Calculated properties

InCrAu₂O₄ (space group C2/m, No. 12) | optB86b-vdW+U (remark: not the ground state) | net magnetic moment μ 0.00 μ_B/atom
NiRe2O8 (space group P-3m1) | rVV10 | net magnetic moment μ 0.18 μ_B/atom